Simulation summary

In4TeSe2S in P3m1 was studied in MACE-MPA-0+D3(BJ) (machine-learned potential), where its VRH shear modulus G equals 12.19 GPa, its polycrystalline Young's modulus (Hill) equals 31.50 GPa, its elastic tensor component C11 equals 57.19 GPa, its elastic tensor component C12 equals 21.95 GPa, its elastic tensor component C13 equals 11.65 GPa and its elastic tensor component C33 equals 33.97 GPa.
Within SevenNet-0 (machine-learned potential), Zn2SeTe in P3m1 is found to have a VRH shear modulus G of 14.30 GPa, a polycrystalline Young's modulus (Hill) of 38.86 GPa, an elastic tensor component C11 of 65.98 GPa, an elastic tensor component C12 of 38.67 GPa, an elastic tensor component C13 of 30.31 GPa and an elastic tensor component C33 of 83.29 GPa.
Cr4NiMgO8 in F-43m was studied in PET-OMat-S (machine-learned potential), where its VRH shear modulus G equals 67.95 GPa, its polycrystalline Young's modulus (Hill) equals 179.8 GPa, its elastic tensor component C11 equals 229.3 GPa, its elastic tensor component C12 equals 139.2 GPa, its elastic tensor component C44 equals 89.51 GPa and its Poisson's ratio (Hill) equals 0.323.
Within PET-MAD-S 1.6 (machine-learned potential), Al2InAs3 in P3m1 is found to have a VRH shear modulus G of 33.77 GPa, a polycrystalline Young's modulus (Hill) of 86.12 GPa, an elastic tensor component C11 of 115.0 GPa, an elastic tensor component C12 of 41.44 GPa, an elastic tensor component C13 of 33.82 GPa and an elastic tensor component C33 of 126.2 GPa.
Within PET-OMat-S (machine-learned potential), SnCdSeTe in P3m1 is found to have a VRH shear modulus G of 8.15 GPa, a polycrystalline Young's modulus (Hill) of 22.22 GPa, an elastic tensor component C11 of 48.10 GPa, an elastic tensor component C12 of 39.36 GPa, an elastic tensor component C13 of 13.44 GPa and an elastic tensor component C33 of 32.20 GPa.
Within PET-OMat-S+D3(BJ) (machine-learned potential), LiCaSb in P4/nmm is found to have a VRH shear modulus G of 30.55 GPa, a polycrystalline Young's modulus (Hill) of 73.32 GPa, an elastic tensor component C11 of 93.76 GPa, an elastic tensor component C12 of 14.33 GPa, an elastic tensor component C13 of 25.88 GPa and an elastic tensor component C33 of 54.10 GPa.
Within GFN1-xTB (tight binding), AlGa2P2As in P3m1 is found to have a VRH shear modulus G of 33.90 GPa, a polycrystalline Young's modulus (Hill) of 86.51 GPa, an elastic tensor component C11 of 118.2 GPa, an elastic tensor component C12 of 44.83 GPa, an elastic tensor component C13 of 34.34 GPa and an elastic tensor component C33 of 116.3 GPa.
Fe3RuC4 in R3 was studied in PET-OMat-S (machine-learned potential), where its VRH shear modulus G equals 116.0 GPa, its polycrystalline Young's modulus (Hill) equals 292.0 GPa, its elastic tensor component C11 equals 390.0 GPa, its elastic tensor component C12 equals 120.9 GPa, its elastic tensor component C13 equals 76.72 GPa and its elastic tensor component C33 equals 489.9 GPa.
Within SevenNet-l3i5 (machine-learned potential), Pb2In2O5 in Ima2 is found to have a VRH shear modulus G of 26.05 GPa, a polycrystalline Young's modulus (Hill) of 69.08 GPa, a Poisson's ratio (Hill) of 0.326, a speed of sound (longitudinal, polycrystalline) of 3.565 km/s, a transverse sound velocity v_t of the polycrystalline aggregate of 1.812 km/s and a Debye temperature from elastic constants of 235.9 K.
Rh2Sr3O7 in I4/mmm was studied in MACE-MPA-0 (machine-learned potential), where its VRH shear modulus G equals 51.69 GPa, its polycrystalline Young's modulus (Hill) equals 136.1 GPa, its elastic tensor component C11 equals 196.3 GPa, its elastic tensor component C12 equals 80.92 GPa, its elastic tensor component C13 equals 85.64 GPa and its elastic tensor component C33 equals 219.1 GPa.
Within PET-OMat-S (machine-learned potential), TaSiC2 in P63mc is found to have a VRH shear modulus G of 88.55 GPa, a polycrystalline Young's modulus (Hill) of 230.2 GPa, an elastic tensor component C11 of 343.4 GPa, an elastic tensor component C12 of 109.9 GPa, an elastic tensor component C13 of 113.3 GPa and an elastic tensor component C33 of 367.4 GPa.
CoMgO2 in R-3m was studied in rigid-ion Morse (force field), where its VRH shear modulus G equals 97.44 GPa, its polycrystalline Young's modulus (Hill) equals 243.9 GPa, its elastic tensor component C11 equals 298.5 GPa, its elastic tensor component C12 equals 99.79 GPa, its elastic tensor component C13 equals 93.02 GPa and its elastic tensor component C33 equals 304.7 GPa.